Computed values

PET-MAD-S 1.6+D3(BJ) (machine-learned potential) run on NaK2Rb2F5 in C2/m, #12 (remark: without LO-TO splitting) finished: top optical phonon = 284 cm-1
DFT-PBEsol run on β-beryllia, biaxial ε∥ = +1.2%, (100) plane (remark: without LO-TO splitting) finished: top optical phonon = 950 cm-1; vs lab value: unstrained BeO (bromellite, P63mc): highest zone-centre phonon = 1097 cm⁻¹ (Raman)
DFT-PBEsol run on Mg3SnS2Te2 in P3m1, #156, under 6 GPa pressure (remark: without LO-TO splitting) finished: top optical phonon = 399 cm-1
DFT (r2SCAN) run on Rb2GaF5 in P4/mmm, #123, constrained to the K2GaF5 lattice (remark: without LO-TO splitting) finished: top optical phonon = 540 cm-1
GFN1-xTB (tight binding) run on Ga3AlPAs3 in R3m, #160 (remark: without LO-TO splitting) finished: top optical phonon = 341 cm-1
DFT-PBEsol run on TiNbGe4 in F222, #22 (remark: without LO-TO splitting) finished: top optical phonon = 290 cm-1
hybrid DFT (HSE06) run on Co2CuAl in Fm-3m, #225, constrained to the Rh2CuAl lattice (remark: doubtful; without LO-TO splitting) finished: top optical phonon = 294 cm-1
PET-OMat-S (machine-learned potential) run on Cr2Mn3Al in P4/mmm, #123, under 10 GPa pressure (remark: without LO-TO splitting) finished: top optical phonon = 409 cm-1
rVV10 run on NbOClBr2 in C2, #5, uniaxial strain ∥ [100]: -1.6% (remark: without LO-TO splitting) finished: top optical phonon = 599 cm-1
r²SCAN+D3(BJ) run on Ba3Sb2O8 in R-3m, #166 (remark: without LO-TO splitting) finished: top optical phonon = 778 cm-1
MACE-MPA-0 (machine-learned potential) run on CdZn3S3Te in P3m1, #156 (remark: without LO-TO splitting) finished: top optical phonon = 295 cm-1
DFT-PBEsol run on Ga2AlB3N2P4 in Cm, #8 (remark: without LO-TO splitting) finished: top optical phonon = 919 cm-1
DFT-PBEsol run on Rb4HCl2Br in P2/m, #10, uniaxial strain ∥ [100]: -0.5% (remark: without LO-TO splitting) finished: top optical phonon = 435 cm-1
DFT-PBEsol run on LiScPb2O6 in R3, #146 (remark: without LO-TO splitting) finished: top optical phonon = 570 cm-1
MACE-MPA-0 (machine-learned potential) run on Y3LuO6 in P3m1 (remark: without LO-TO splitting) finished: top optical phonon = 590 cm-1
DFT-PBEsol run on TiV2Ru in F-43m (remark: without LO-TO splitting) finished: top optical phonon = 290 cm-1